Simulation summary

Formula; Case; Theory; Remark; Initial-state Zn 1s binding energy relative to the average for zinc in the defect-free film [eV]; Initial-state ΔBE(Zn 1s) vs. the same atom without the defect [eV]
amorphous InGaZnO4 (cooled at 270 K/ps); "Zn atom (bonded to 4 O; 3.65 Å from the defect) at interstitial H (charge -1; as a hydroxyl; nearest metals Zn at 2.4 Å, Ga at 2.4 Å, Ga at 2.5 Å, In at 2.7 Å and Zn at 2.7 Å)"; r2SCAN; "not checked against measurements; a learned potential made the glass; the structure isn't a minimum in HSE06; it may ionize in a larger cell; metals trap two of the electrons, and in HSE06 such forms are almost never as stable as charge +1; without the cell's charged background, about 0.2 eV higher per unit of positive charge; with the core hole its sign may differ"; 0.00; 0.00